Calculated properties

Calculations on the reaction O-[C3H9Si]* + SiH(NMe2)3 → O-SiH(NMe2)2* + [C3H9Si]NMe2 (SiH(NMe2)3 = tris(dimethylamino)silane) at a full inhibitor layer of (dimethylamino)trimethylsilane (bound by SiMe3(NMe2) + H* → SiC3H9* + C2H7N; 2.8 per nm²) on amorphous SiO2 with 4.1 OH per nm² (1.45 nm² cell) with r2SCAN+rVV10 (remark: one patch of a glass that a learned potential made; the slab has a lower form) yield a Bader charge of the reacting O atom at the transition state of -1.63 e and a Bader charge of the reacting N atom at the transition state of -1.54 e.